Calculated properties

r²SCAN gives MgIrZn2 (P4/mmm) a lowest zone-centre optic mode frequency (negative when imaginary) of 126.8 1/cm.

SG4 predicts that V3In (Pm-3n) (at 6 GPa) has a lowest zone-centre optic mode frequency (negative when imaginary) of 87.26 1/cm.